Compound; Space group; Case; Method; Remark; ¹⁷⁷Hf Fermi contact hyperfine interaction [MHz]; ¹⁷⁷Hf anisotropic hyperfine parameter b (A∥ = a + 2b) [MHz]
monoclinic HfO2; P21/c, monoclinic; W–Sr complex (WHf–SrHf), charge +1, spin 1/2, about C1 symmetry, nucleus: Hf with 7 O at 2.01 to 2.49 Å, 2.03 Å from the atom with the most spin; PBEsol on HSE06 geometries; "this charge is never the stable one; the isotropic part lacks core polarization"; -15.9; -0.66